Task: estimate the r2SCAN result for an O atom (neighbours Zn at 1.90 Å (which has 2 O), Zn at 2.00 Å (4 O), Zn at 2.07 Å (4 O), In at 2.12 Å (5 O); 2.78 Å from the defect) at an O vacancy holding one H (charge 0; as H on metal; the missing O was bonded to 1 In and 3 Zn; nearest metals Zn at 2.0 Å, Zn at 2.3 Å, Zn at 2.3 Å, In at 2.4 Å and Zn at 2.7 Å) in amorphous ternary oxide containing indium and zinc in a mole ratio of 1 to 2 (remark: a learned potential made the glass; it may ionize in a larger cell; this form is never the stable one in HSE06).
Answer: s-orbital spin population in the atom's PAW sphere 0.008 electrons and p-projected spin density integrated over the atomic PAW sphere 0.071 electrons

Q: What does r2SCAN give for an H atom (neighbours Ga at 1.63 Å (which has 4 O), Zn at 1.74 Å (3 O); nearest O at 2.62 and 2.67 Å) at an O vacancy holding one H (charge 0; as H on metal; the missing O was bonded to 2 Ga and 1 Zn; nearest metals Ga at 1.6 Å, Zn at 1.8 Å, Ga at 3.0 Å, Zn at 3.3 Å and Ga at 3.4 Å) in amorphous ternary oxide containing gallium and zinc in a mole ratio of 2 to 1 (remark: a learned potential made the glass; this form is never the stable one in HSE06)?
A: The s-orbital spin population in the atom's PAW sphere is 0.000 electrons.

Q: What does HSE06 on r2SCAN geometries give for an In atom (neighbours O at 2.12, 2.14, 2.16, 2.17 and 2.32 Å; nearest metal Zn at 3.07 Å; 5.14 Å from the defect) at an O vacancy with one H 2.6 Å away (charge 0; as H on metal; the missing O was bonded to 4 In; the metals nearest to the vacant site are In at 2.1 Å, In at 2.2 Å, In at 2.6 Å, In at 2.7 Å and Ga at 3.6 Å) in underdense amorphous InGaZnO₄ of density 5.53 g/cm³ (remark: a learned potential made the glass; this form is never the stable one in HSE06)?
A: The s-orbital spin population in the atom's PAW sphere is 0.001 electrons, the p-projected spin density integrated over the atomic PAW sphere is 0.000 electrons and the on-site d spin population (PAW sphere) is 0.000 electrons.

Task: estimate the LAK on r2SCAN geometries result for a Ga atom (neighbours O at 1.84, 1.85, 1.86 and 1.91 Å; nearest metal In at 2.92 Å; 3.78 Å from the defect) at an O vacancy holding one H (charge 0; as H on metal; the missing O was bonded to 1 In and 2 Ga; nearest metals Ga at 2.0 Å, Ga at 2.3 Å, In at 2.4 Å, In at 2.7 Å and In at 3.5 Å) in amorphous ternary oxide containing indium and gallium in a mole ratio of 1 to 1 (remark: a learned potential made the glass; this form is never the stable one in HSE06).
Answer: s-orbital spin population in the atom's PAW sphere 0.004 electrons, p-projected spin density integrated over the atomic PAW sphere 0.007 electrons and on-site d spin population (PAW sphere) 0.001 electrons

Task: estimate the r2SCAN result for a Zn atom (neighbours O at 1.90, 1.98 and 2.03 Å; H at 1.67 Å; nearest metal Ga at 2.98 Å; 1.67 Å from the defect) at an O vacancy holding one H (charge 0; as H on metal; the missing O was bonded to 1 Ga and 3 Zn; nearest metals Zn at 1.8 Å, Zn at 1.9 Å, Ga at 1.9 Å, Ga at 2.9 Å and Zn at 3.0 Å) in amorphous ternary oxide containing gallium and zinc in a mole ratio of 1 to 1 (remark: a learned potential made the glass; it may ionize in a larger cell; this form is never the stable one in HSE06).
Answer: s-orbital spin population in the atom's PAW sphere 0.002 electrons, p-projected spin density integrated over the atomic PAW sphere 0.008 electrons and on-site d spin population (PAW sphere) 0.011 electrons

Task: estimate the HSE06 on r2SCAN geometries result for an O atom (neighbours Zn at 1.93 Å (which has 3 O), In at 2.07 Å (4 O), In at 2.14 Å (6 O); 2.59 Å from the defect) at an O vacancy with one H 2.0 Å away (charge 0; as H on metal; the missing O was bonded to 1 In, 1 Ga and 1 Zn; the metals nearest to the vacant site are Ga at 1.7 Å, In at 2.3 Å, Zn at 2.6 Å, Zn at 2.9 Å and Ga at 3.4 Å) in In-Ga-Zn oxide (amorphous, 2:1:1 metal atomic ratio) (remark: a learned potential made the glass; this form is never the stable one in HSE06).
Answer: s-orbital spin population in the atom's PAW sphere 0.003 electrons and p-projected spin density integrated over the atomic PAW sphere 0.056 electrons

Q: What does LAK on r2SCAN geometries give for an O atom (neighbours Zn at 1.93 Å (which has 2 O), Zn at 1.94 Å (4 O), Ga at 2.04 Å (4 O), Zn at 2.14 Å (4 O); 2.66 Å from the defect) at an O vacancy holding one H (charge 0; as H on metal; the missing O was bonded to 1 Ga and 3 Zn; nearest metals Ga at 2.0 Å, Zn at 2.0 Å, Zn at 2.5 Å, Zn at 2.5 Å and Zn at 2.8 Å) in amorphous Ga-Zn oxide (Ga:Zn = 1:2) (remark: a learned potential made the glass; this form is never the stable one in HSE06)?
A: The s-orbital spin population in the atom's PAW sphere is 0.003 electrons and the p-projected spin density integrated over the atomic PAW sphere is 0.046 electrons.

Task: estimate the r2SCAN result for an In atom (neighbours O at 2.09 and 2.14 Å; H at 2.02 Å; nearest metal Zn at 3.24 Å; 1.59 Å from the defect) with the most spin in its sphere at an O vacancy holding one H (charge 0; as H on metal; the missing O was bonded to 2 In and 2 Zn; nearest metals In at 1.6 Å, In at 2.1 Å, Zn at 2.3 Å, Zn at 3.1 Å and Zn at 3.5 Å) in In-Ga-Zn oxide (amorphous, 5:1:6 metal atomic ratio) (remark: a learned potential made the glass; it may ionize in a larger cell; this form is never the stable one in HSE06).
Answer: s-orbital spin population in the atom's PAW sphere 0.219 electrons, p-projected spin density integrated over the atomic PAW sphere 0.087 electrons and on-site d spin population (PAW sphere) -0.005 electrons

Q: What does LAK on r2SCAN geometries give for an H atom (neighbours In at 1.82 Å (which has 6 O), In at 2.24 Å (4 O), In at 2.26 Å (5 O); nearest O at 2.27 and 2.41 Å) at an O vacancy with one H 2.3 Å away (charge 0; as H on metal; the missing O was bonded to 3 In; the metals nearest to the vacant site are In at 1.9 Å, In at 2.1 Å, In at 2.2 Å, In at 2.9 Å and In at 3.3 Å) in amorphous In-Zn oxide (In:Zn = 5:1) (remark: a learned potential made the glass; it may ionize in a larger cell; this form is never the stable one in HSE06)?
A: The s-orbital spin population in the atom's PAW sphere is 0.021 electrons.

Q: What does LAK on r2SCAN geometries give for an In atom (neighbours O at 2.05, 2.08, 2.09 and 2.09 Å; nearest metal Zn at 3.15 Å; 4.49 Å from the defect) at an O vacancy with one H 3.6 Å away (charge 0; as H on metal; the missing O was bonded to 1 In, 1 Ga and 1 Zn; the metals nearest to the vacant site are In at 1.9 Å, In at 2.0 Å, In at 2.1 Å, In at 3.3 Å and In at 3.8 Å) in In-Ga-Zn oxide (amorphous, 2:1:2 metal atomic ratio) (remark: a learned potential made the glass; this form is never the stable one in HSE06)?
A: The s-orbital spin population in the atom's PAW sphere is 0.003 electrons, the p-projected spin density integrated over the atomic PAW sphere is 0.002 electrons and the on-site d spin population (PAW sphere) is 0.001 electrons.

Task: estimate the LAK on r2SCAN geometries result for an In atom (neighbours O at 2.05, 2.09 and 2.14 Å; nearest metal Zn at 3.14 Å; 1.86 Å from the defect) with the most spin in its sphere at an O vacancy with one H 4.2 Å away (charge 0; as H on metal; the missing O was bonded to 1 In and 2 Ga; the metals nearest to the vacant site are In at 1.9 Å, Zn at 2.0 Å, In at 2.4 Å, In at 2.5 Å and Ga at 3.4 Å) in In-Ga-Zn oxide (amorphous, 4:1:1 metal atomic ratio) (remark: a learned potential made the glass; the structure isn't a minimum in HSE06; this form is never the stable one in HSE06).
Answer: s-orbital spin population in the atom's PAW sphere 0.122 electrons, p-projected spin density integrated over the atomic PAW sphere 0.102 electrons and on-site d spin population (PAW sphere) -0.005 electrons

Task: estimate the HSE06 on r2SCAN geometries result for an O atom (neighbours In at 2.12 Å (which has 4 O), In at 2.16 Å (5 O), In at 2.32 Å (5 O), In at 2.40 Å (6 O); 2.87 Å from the defect) at an O vacancy with one H 4.3 Å away (charge 0; as H on metal; the missing O was bonded to 2 In and 2 Zn; the metals nearest to the vacant site are Zn at 1.9 Å, In at 2.1 Å, Zn at 2.2 Å, Zn at 2.6 Å and Zn at 3.2 Å) in In-Ga-Zn oxide (amorphous, 1:1:2 metal atomic ratio) (remark: a learned potential made the glass; it may ionize in a larger cell; this form is never the stable one in HSE06).
Answer: s-orbital spin population in the atom's PAW sphere 0.006 electrons and p-projected spin density integrated over the atomic PAW sphere 0.039 electrons

Task: estimate the LAK on r2SCAN geometries result for an O atom (neighbours Ga at 1.86 Å (which has 3 O), Ga at 1.88 Å (5 O), Ga at 1.96 Å (5 O); 3.44 Å from the defect) at an O vacancy holding one H (charge 0; as H on metal; the missing O was bonded to 3 Ga and 1 Zn; nearest metals Ga at 1.6 Å, Ga at 1.9 Å, Ga at 2.0 Å, Zn at 2.6 Å and Ga at 3.5 Å) in amorphous ternary oxide containing gallium and zinc in a mole ratio of 5 to 1 (remark: a learned potential made the glass; this form is never the stable one in HSE06).
Answer: s-orbital spin population in the atom's PAW sphere 0.007 electrons and p-projected spin density integrated over the atomic PAW sphere 0.047 electrons

Q: What does HSE06 on r2SCAN geometries give for a Ga atom (neighbours O at 1.87, 1.90 and 1.90 Å; nearest metal Ga at 3.03 Å; 1.72 Å from the defect) with the most spin in its sphere at an O vacancy with one H 2.3 Å away (charge 0; as H on metal; the missing O was bonded to 1 In and 2 Ga; the metals nearest to the vacant site are Ga at 1.7 Å, Ga at 2.0 Å, In at 2.2 Å, Zn at 3.1 Å and Ga at 3.2 Å) in In-Ga-Zn oxide (amorphous, 1:4:1 metal atomic ratio) (remark: a learned potential made the glass; this form is never the stable one in HSE06)?
A: The s-orbital spin population in the atom's PAW sphere is 0.156 electrons, the p-projected spin density integrated over the atomic PAW sphere is 0.121 electrons and the on-site d spin population (PAW sphere) is 0.008 electrons.

Task: estimate the r2SCAN result for a Ga atom (neighbours O at 1.84, 1.92 and 1.93 Å; nearest metal Ga at 2.85 Å; 3.09 Å from the defect) with the most spin in its sphere at an O vacancy holding one H (charge 0; as H on metal; the missing O was bonded to 1 In and 2 Ga; nearest metals Ga at 1.8 Å, Ga at 2.3 Å, Ga at 3.1 Å, In at 3.4 Å and Ga at 3.5 Å) in amorphous In-Ga-Zn oxide (In:Ga:Zn = 1:2:1) (remark: a learned potential made the glass; this form is never the stable one in HSE06).
Answer: s-orbital spin population in the atom's PAW sphere 0.205 electrons, p-projected spin density integrated over the atomic PAW sphere 0.134 electrons and on-site d spin population (PAW sphere) 0.001 electrons

Q: What does r2SCAN give for an In atom (neighbours O at 2.11, 2.12, 2.13, 2.14 and 2.21 Å; nearest metal In at 3.09 Å; 5.58 Å from the defect) at an O vacancy holding one H (charge 0; as H on metal; the missing O was bonded to 1 Ga and 2 Zn; nearest metals Zn at 1.6 Å, Zn at 2.0 Å, Ga at 2.3 Å, In at 3.1 Å and Ga at 3.4 Å) in In-Ga-Zn oxide (amorphous, 5:1:3 metal atomic ratio) (remark: a learned potential made the glass; it may ionize in a larger cell; this form is never the stable one in HSE06)?
A: The s-orbital spin population in the atom's PAW sphere is 0.011 electrons, the p-projected spin density integrated over the atomic PAW sphere is 0.014 electrons and the on-site d spin population (PAW sphere) is 0.010 electrons.

Task: estimate the r2SCAN result for an H atom (neighbours Zn at 1.63 Å (which has 3 O), Zn at 1.71 Å (3 O); nearest O at 2.49 and 2.79 Å) at an O vacancy holding one H (charge 0; as H on metal; the missing O was bonded to 5 Zn; nearest metals Zn at 2.0 Å, Zn at 2.2 Å, Zn at 2.2 Å, Zn at 2.4 Å and Zn at 2.5 Å) in amorphous ternary oxide containing gallium and zinc in a mole ratio of 1 to 5 (remark: a learned potential made the glass; it may ionize in a larger cell; this form is never the stable one in HSE06).
Answer: s-orbital spin population in the atom's PAW sphere 0.012 electrons

Task: estimate the HSE06 on r2SCAN geometries result for an H atom (neighbours Ga at 1.70 Å (which has 4 O), In at 1.83 Å (4 O); nearest O at 2.25 and 2.50 Å) at an O vacancy with one H 2.4 Å away (charge 0; as H on metal; the missing O was bonded to 2 In and 1 Ga; the metals nearest to the vacant site are Ga at 1.7 Å, In at 2.0 Å, In at 2.6 Å, In at 3.1 Å and Ga at 3.5 Å) in amorphous ternary oxide containing indium and gallium in a mole ratio of 1 to 2 (remark: a learned potential made the glass; this form is never the stable one in HSE06).
Answer: s-orbital spin population in the atom's PAW sphere 0.006 electrons

Q: What does LAK on r2SCAN geometries give for an O atom (neighbours Ga at 1.81 Å (which has 3 O), Ga at 1.88 Å (4 O), Ga at 2.07 Å (4 O); 1.85 Å from the defect) at an O vacancy holding one H (charge 0; as H on metal; the missing O was bonded to 1 In and 2 Ga; nearest metals Ga at 1.7 Å, In at 2.2 Å, Ga at 2.4 Å, Ga at 3.4 Å and Ga at 3.8 Å) in amorphous In-Ga-Zn oxide (In:Ga:Zn = 2:3:1) (remark: a learned potential made the glass; this form is never the stable one in HSE06)?
A: The s-orbital spin population in the atom's PAW sphere is 0.007 electrons and the p-projected spin density integrated over the atomic PAW sphere is 0.070 electrons.